Task: estimate the hybrid DFT (HSE06) result for the (001) surface of Nb2Ni7 in C2/m (5.9 Å film).
Answer: E<sub>vac</sub> − E<sub>F</sub> 5.04 eV

Task: estimate the vdW-DF-C09 result for a neutral vacancy on the Sn sublattice in Sn<sub>2</sub>Zn<sub>3</sub>CdO<sub>8</sub> in R-3m (28-atom cell).
Answer: net spin magnetization integrated over the cell 4 μB and maximum atom-resolved spin moment 0.745 μB

Task: estimate the DFT (LDA) result for a neutral vacancy on the Te sublattice (site 7 of 10) in Nb<sub>3</sub>Te<sub>5</sub> in P1 (32-atom cell, Te-rich) (remark: doubtful: it includes the strain energy of another functional's geometry).
Answer: formation energy 3.25 eV

Q: What does DFT-PBEsol give for the (100) facet of scandium tantalate (ScTaO<sub>4</sub>) in Pmn2<sub>1</sub> (7.8 Å film)?
A: The electron affinity is 2.88 eV.

Q: What does DFT (r2SCAN) give for a Pd substitutional on Cu in Cu<sub>2</sub>Ti in Fd-3m (1 in 16)?
A: The cell length a is 6.893 Å, the doped-site bond distance d<sub>avg</sub>, averaged over the 6 nearest neighbours is 2.505 Å and the volumetric strain based on volume per atom is 1.161 %.

Task: estimate the DFT (r2SCAN) result for the (110) facet of In<sub>2</sub>TaTi<sub>3</sub> in P4/mmm (9.3 Å film).
Answer: average nearest-neighbor distance 2.803 Å, separation of the film's two opposite outermost atomic planes 7.372 Å and min. internuclear distance 2.670 Å

Task: estimate the DFT-PBEsol result for the (10-10) facet of PdMnS<sub>2</sub> in R-3m (3.6 Å film).
Answer: density of states N(E) averaged over approximately E<sub>F</sub> ± 0.2 eV 0.615 states/eV per atom, spin polarization near the Fermi level 30.17 % and maximum atom-resolved spin moment 2.073 μB

Task: estimate the DFT (r2SCAN) result for the (11-20) facet of Pt<sub>6</sub>Ba<sub>2</sub>GeAs in R-3m (10.0 Å film).
Answer: E<sub>vac</sub> − E<sub>F</sub> 4.26 eV

Task: estimate the SevenNet-l3i5 (machine-learned potential) result for filled skutterudite Ru<sub>4</sub>YP<sub>12</sub>.
Answer: polycrystalline longitudinal sound velocity 6.557 km/s, S-wave velocity of the polycrystalline material 3.070 km/s and θ<sub>D</sub> from elastic constants 412.4 K

Q: What does DFT (r2SCAN) give for the (10-10) facet of MnTiBa<sub>2</sub>Se<sub>6</sub> in P-3m1 (6.0 Å film) (remark: not the ground state)?
A: The density of states N(E) averaged over approximately E<sub>F</sub> ± 0.2 eV is 0.283 states/eV per atom, the spin polarization near the Fermi level is 7.78 % and the maximum atom-resolved spin moment is 3.060 μB.

Q: What does DFT (r2SCAN) give for the (001) facet of ReSeTe in F-43m (10.2 Å film)?
A: The average nearest-neighbor distance is 2.538 Å, the separation of the film's two opposite outermost atomic planes is 8.227 Å and the min. internuclear distance is 2.381 Å.

Q: What does hybrid DFT (HSE06) give for RbKAsOF<sub>5</sub> in Imm2?
A: The crystallographic density D<sub>x</sub> is 3.330 g/cm^3, the average nearest-neighbor distance is 2.027 Å, the cell length a is 5.786 Å, the b-axis lattice constant is 5.897 Å, the c-axis length is 9.076 Å and the average distance from Rb to its 12 nearest neighbors is 3.044 Å.